As8Se3 (space group R-3m, No. 166) by r2SCAN+rVV10 => bulk modulus B 40 GPa
CoPt4Cu (space group P4/mmm, No. 123) by DFT-r2SCAN => bulk modulus B 240 GPa
WCrIr2 (space group Pmm2, No. 25) by DFT-r2SCAN => bulk modulus B 296 GPa
CaAgScF6 (space group P42nm, No. 102) by DFT-r2SCAN => bulk modulus B 67 GPa
ScIrSn (space group P-62m, No. 189) by DFT-r2SCAN => bulk modulus B 134 GPa
BaLa2Ta2N6 (space group I4/mmm, No. 139) by DFT-r2SCAN => bulk modulus B 135 GPa
Ba4Pt2Ga3 (space group C2/m, No. 12) by DFT-r2SCAN => bulk modulus B 34 GPa
BaAg2Al3 (space group P6/mmm) by DFT-r2SCAN => bulk modulus B 68 GPa